Calculated properties

When Zr2AlN in C2/m is calculated with PBEsol, the bulk modulus B is 146 GPa.
When Cu3 Na3 P2 S6 Se2 in P1, no. 1 is calculated with PET-OMat-S+D3(BJ) (machine-learned potential), the bulk modulus B is 42 GPa.